When monoclinic Ba2 Li2 S5 Zr1 in C2/m is calculated with GGA-PBEsol (remark: doubtful), the orientationally averaged electronic relative permittivity ε_r,∞ is 6.245 and the n_avg (long-wavelength limit, mean over directions) is 2.499. We ran DFT-LDA on rhombohedral C4 Cu1 Ga1 N3 P1 in R3m and found that its orientationally averaged electronic relative permittivity ε_r,∞ is 3.082, its n_avg (long-wavelength limit, mean over directions) is 1.756 and its Δn (n_e − n_o) is 0.236. When MgCdZn2Te4 in P-42m is calculated with GGA-PBEsol (remark: doubtful), the orientationally averaged electronic relative permittivity ε_r,∞ is 8.045 and the n_avg (long-wavelength limit, mean over directions) is 2.836. When tetragonal Ba1 Cl4 F4 Sr3 in I4mm is calculated with SG4, the orientationally averaged electronic relative permittivity ε_r,∞ is 2.731, the n_avg (long-wavelength limit, mean over directions) is 1.653 and the Δn (n_e − n_o) is -0.038.